DFT results

DFT (PBEsol) predicts that Cu self-diffusion along the Σ3 (111)[1-10] symmetric tilt grain boundary in fcc Cu (remark: the same calculation in r2SCAN missed its lab check) has a total activation energy for diffusion along [1-10] of 2.05 eV, a total activation energy for diffusion along [11-2] of 2.05 eV and an activation energy in the easiest direction minus the bulk value of -0.02 eV.